First-principles data

| Formula | Case | Theory | Remark | Binding energy E$_b$ of the molybdenum 3d5/2 level with respect to the Fermi energy after calibration to one experimental line [eV] | Mo 3d5/2 BE shift from the substrate signal [eV] | Initial-state contribution to the substrate-referenced molybdenum 3d5/2 binding-energy shift [eV] | Final-state term of ΔE$_B$(Mo 3d5/2) relative to the substrate peak [eV] |
|---|---|---|---|---|---|---|---|
| clean Mo(110) | surface Mo atom (bonded to 10 Mo, and to Al of the adsorbate; level with the adsorbate-free surface's top heavy atom; one of 3 alike) beside reacted AlHMe2 (split into CH3Al (on Mo), H (on Mo) and CH3 (on Mo)), coverage = 0.89/nm2 | r2SCAN ΔSCF on r2SCAN+rVV10 geometries | its lab check passed, but had no case like this; other products may be lower | 227.54 | -0.36 | -0.30 | -0.06 |